Relaxed structures from a DFT study of these cases:
- perovskite BaTiO3 with 6 Pb for Ba in 8 formula units; one quasi-random cell, stress-free
- perovskite PbTiO3; stress-free

They can include metastable forms, forms that only their symmetry keeps from distorting, and reference structures, such as a clean host or a free molecule. Many lattices were held, and may come from another functional. Learned potentials proposed many of the starting structures, and made any amorphous part.

A crystal, started in the perovskite structure (BaPb3Ti4O12), loosely relaxed in PBEsol with the lattice free:
{"group": "Pmm2", "cell": {"a": 3.9, "b": 7.802, "c": 8.258}, "sites": [["Ba", "1d", 0.5, 0.5, 0.5058], ["O", "1a", 0, 0, 0.2236], ["O", "1a", 0, 0, 0.7305], ["O", "1b", 0, 0.5, 0.2341], ["O", "1b", 0, 0.5, 0.7355], ["O", "2g", 0, 0.2496, 0.4779], ["O", "2g", 0, 0.2511, 0.9845], ["O", "2h", 0.5, 0.2452, 0.7333], ["O", "2h", 0.5, 0.253, 0.2291], ["Pb", "1c", 0.5, 0, 0.0262], ["Pb", "1c", 0.5, 0, 0.5424], ["Pb", "1d", 0.5, 0.5, 0.0297], ["Ti", "2g", 0, 0.2458, 0.2617], ["Ti", "2g", 0, 0.2532, 0.7681]]}

A crystal, started in the perovskite structure (BaPb3Ti4O12), relaxed in PBEsol with the lattice free:
{"group": "P4mm", "cell": {"a": 7.797, "c": 4.144}, "sites": [["Ba", "1b", 0.5, 0.5, 0.988], ["O", "4d", 0.2497, 0.2497, 0.0338], ["O", "4e", 0, 0.2487, 0.5417], ["O", "4f", 0.2487, 0.5, 0.526], ["Pb", "1a", 0, 0, 0.9274], ["Pb", "2c", 0, 0.5, 0.9199], ["Ti", "4d", 0.2491, 0.2491, 0.4639]]}

A crystal, started in the perovskite structure (BaPb3Ti4O12), relaxed in r2SCAN+rVV10 with the lattice free:
{"group": "P4mm", "cell": {"a": 7.813, "c": 4.147}, "sites": [["Ba", "1b", 0.5, 0.5, 0.9902], ["O", "4d", 0.2491, 0.2491, 0.0343], ["O", "4e", 0, 0.2484, 0.5416], ["O", "4f", 0.2479, 0.5, 0.5252], ["Pb", "1a", 0, 0, 0.9282], ["Pb", "2c", 0, 0.5, 0.9197], ["Ti", "4d", 0.2488, 0.2488, 0.4636]]}

A crystal, started in the perovskite structure (BaPb3Ti4O12), relaxed in LDA with the lattice free:
{"group": "P4mm", "cell": {"a": 7.761, "c": 4.018}, "sites": [["Ba", "1b", 0.5, 0.5, 0.9938], ["O", "4d", 0.2495, 0.2495, 0.0238], ["O", "4e", 0, 0.2487, 0.5368], ["O", "4f", 0.2484, 0.5, 0.5224], ["Pb", "1a", 0, 0, 0.9393], ["Pb", "2c", 0, 0.5, 0.9333], ["Ti", "4d", 0.2489, 0.2489, 0.4712]]}
